{"formula": "Li2TiSiO5", "sg": "P4/nmm", "xc": "the Bethe-Salpeter equation (on r²SCAN's bands)", "Bethe-Salpeter binding energy E_b of the first singlet exciton [eV]": 1.656, "energy of the first bright exciton relative to the lowest singlet exciton [meV]": 457, "energy difference ΔE between the first non-dark singlet state and the lowest singlet state [meV]": 457, "total oscillator strength f_tot of the first bright exciton [per nm³]": 1.54, "oscillator strength of the first bright exciton along its strongest polarization direction [per nm³]": 2.3, "exciton singlet–triplet splitting [meV]": 308.2}
{"formula": "Au2V2F15", "sg": "P-1", "xc": "r²SCAN+U", "volumetric mass density [g/cm^3]": 4.36}
{"formula": "La₂PtN₂", "sg": "I4/mmm, tetragonal", "xc": "DFT-r2SCAN", "heat of formation [eV per atom]": -1.44}
{"formula": "EuBiS₂F", "sg": "P4/nmm, tetragonal", "xc": "DFT-r2SCAN", "average volume per atom [Å³ per atom]": 22.1}
{"formula": "Li₃SbSI₄", "sg": "P2₁, monoclinic", "xc": "DFT-HSE06", "calculated min. direct gap [eV]": 2.90}
{"formula": "LaSbTe", "sg": "Pnma", "xc": "DFT-r2SCAN", "heat of formation [eV per atom]": -1.46}
{"formula": "Cr₃RhN", "sg": "Pm-3m, cubic", "xc": "DFT-r2SCAN", "magnetization M [μB per atom]": 0.00}
{"formula": "Li₅Sn", "sg": "Immm, orthorhombic", "xc": "DFT-r2SCAN", "volumetric mass density [g/cm^3]": 2.39, "cohesive energy per atom [eV per atom]": 2.18, "DOS at E_F [per eV per atom]": 0.24}
{"formula": "NaPd₃H₆", "sg": "Cmmm, orthorhombic", "xc": "DFT-r2SCAN", "average volume per atom [Å³ per atom]": 8.8}
{"formula": "BaAlNpN3", "sg": "Cmcm", "xc": "DFT-r2SCAN", "average volume per atom [Å³ per atom]": 17.3}
{"formula": "KCaMnO₄", "sg": "Fdd2, orthorhombic", "xc": "r²SCAN+U", "remark": "the magnetic order is undecided", "magnetization M [μB per atom]": 0.29}
{"formula": "Cs2LiFe2S4", "sg": "C2", "xc": "DFT-r2SCAN", "maximum atomic magnetic moment μ_max [μ_B]": 3.38, "saturation magnetisation μ_0M_s [T]": 0.00, "E(lowest non-FM order) − E(FM) [meV per magnetic atom]": -216}
{"formula": "Y₂NiAl₄Ge₂", "sg": "I4/mmm, tetragonal", "xc": "DFT-r2SCAN", "bulk modulus [GPa]": 97}
{"formula": "Li₄Ir₃SnC", "sg": "P3, trigonal", "xc": "DFT-r2SCAN", "magnetization M [μB per atom]": 0.00}
{"formula": "perovskite InCrO₃", "xc": "r²SCAN+U", "volumetric mass density [g/cm^3]": 6.78, "decomposition energy ΔE_d (compound minus competing phases) [meV atom⁻¹]": 39}
{"formula": "Na₃BP₂", "sg": "C2/c, monoclinic", "xc": "DD-RSH-CAM", "calculated smallest vertical gap relative to the band gap E_g, both from DD-RSH-CAM [eV]": 0.47}